According to PET-OMAD-S+D3(BJ) (machine-learned potential), orthorhombic Al2GaPSb2 (Imm2) has a lowest zone-center optical phonon frequency (negative if imaginary) of 58.19 1/cm.

According to MACE-MPA-0 (machine-learned potential), orthorhombic rubidium strontium bismuth oxide RbSr2BiO5 (Immm) has a lowest zone-center optical phonon frequency (negative if imaginary) of 53.32 1/cm.

At the DFT-PBEsol level, tetragonal CoPt intermetallic (P4/nmm) shows a lowest zone-center optical phonon frequency (negative if imaginary) of 90.56 1/cm.

According to EAM (force field), TiTa4Mo5 (P4/mmm) has a lowest zone-center optical phonon frequency (negative if imaginary) of 53.69 1/cm.

At the EAM (force field) level, tetragonal NiAg8 intermetallic (I4/mmm) shows a lowest zone-center optical phonon frequency (negative if imaginary) of 85.40 1/cm.

According to rVV10, monoclinic ZrHf4S5Se5 (Cm) has a lowest zone-center optical phonon frequency (negative if imaginary) of 37.29 1/cm.

At the SevenNet-l3i5 (machine-learned potential) level, orthorhombic Rh5CuAl6 intermetallic (Immm) shows a lowest zone-center optical phonon frequency (negative if imaginary) of 82.33 1/cm.

According to MACE-MPA-0 (machine-learned potential), tetragonal Ru3RhAl4 intermetallic (P4/mmm) has a lowest zone-center optical phonon frequency (negative if imaginary) of 95.60 1/cm.

According to PET-OMat-S (machine-learned potential), monoclinic Rh2Pt5 intermetallic (C2/m) has a lowest zone-center optical phonon frequency (negative if imaginary) of 86.40 1/cm.

At the BLYP level, orthorhombic Cs3H2F (Immm) shows a lowest zone-center optical phonon frequency (negative if imaginary) of 35.39 1/cm.

At the rVV10 level, monoclinic GaAgP2S6 (C2) shows a lowest zone-center optical phonon frequency (negative if imaginary) of 29.53 1/cm.

According to PET-OMat-S (machine-learned potential), tetragonal Hf2Au3 intermetallic (P4/nmm) has a lowest zone-center optical phonon frequency (negative if imaginary) of 42.42 1/cm.

According to EAM (force field), tetragonal W2Mo5 intermetallic (I4/mmm) has a lowest zone-center optical phonon frequency (negative if imaginary) of 86.24 1/cm.